Simulation summary

When Sc_La in cubic Al2LaBaO6 (Fm-3m, #225) (1 in 4) is calculated with DFT (r2SCAN) (remark: doubtful: the result may have an error that comes from the set-up or the analysis), the average distance from the impurity site to the 12 nearest atoms is 2.633 Å.
We ran DFT (r2SCAN) on neutral V_Ba (13-fold site) in orthorhombic SnBa3O (Imma, #74) (30-atom cell) and found that its average nearest-neighbor outward relaxation at the defect site is 0.154 Å and its maximum host-atom displacement is 0.367 Å.
When orthorhombic Al6CuRh5 (Immm, #71) is calculated with r2SCAN+rVV10+SOC, the density of states within about 0.4 eV of the Fermi energy is 0.325 states/eV per atom.
We ran DFT (PBEsol) on Sc2MoO6 (P42/mnm) and found that its harmonic mean of the directional hole effective masses is 2.264 m_e, its VRH shear modulus G is 84.05 GPa, its aggregate Young's modulus Y (VRH) is 220.1 GPa, its elastic modulus C11 is 238.2 GPa and its elastic modulus C12 is 175.2 GPa.
We ran rev-vdW-DF2 on a sheet of Hf2ZrNbS8 (Pm) (1 layer) (remark: doubtful: it includes the strain energy of another functional's geometry) and found that its formation energy is -1.49 eV atom⁻¹.
When Ag_Al in cubic AlFe2Mn (Fm-3m, #225) (1 in 8) is calculated with DFT (r2SCAN) (remark: not the ground state), the cell length a is 5.873 Å, the average distance from the impurity site to the 8 nearest atoms is 2.574 Å and the change in average atomic volume is 1.669 %.
We ran DFT (r2SCAN) on the (10-10) surface plane of hexagonal RhMg2 (P-62m, #189) (6.5 Å film) and found that its mean nearest-neighbor separation is 2.627 Å, its z_max − z_min of the slab's atomic positions is 4.910 Å and its shortest interatomic distance is 2.607 Å.
We ran DFT (PBEsol) on hexagonal Mo2NbTiN4 (P-6m2, #187) and found that its density of states within about 0.4 eV of the Fermi energy is 0.391 states/eV per atom.
When Ni_Au (4-fold site) in monoclinic Au3BaGe (C2/m, #12) (1 in 18) is calculated with DFT (r2SCAN), the density of states within about 0.4 eV of the Fermi energy is 0.371 states/eV per atom.
When orthorhombic Ni3RuSi2 (Pmc2_1, #26) is calculated with DFT (PBEsol), the cell volume per atom is 11.4 Å³/atom.
When orthorhombic ordered Zr3Se0.5S1.5 (Amm2, #38) is calculated with DFT (r2SCAN), the calculated density is 5.932 g/cc, the mean nearest-neighbor separation is 2.656 Å, the cell length a is 5.058 Å, the b-axis lattice constant is 5.063 Å, the c is 15.79 Å and the average nearest-neighbor distance around Se (CN = 5) is 2.739 Å.
We ran DFT (r2SCAN) on tetragonal Pd9NbHf2 (P4/mmm, #123) and found that its density of states within about 0.4 eV of the Fermi energy is 0.728 states/eV per atom.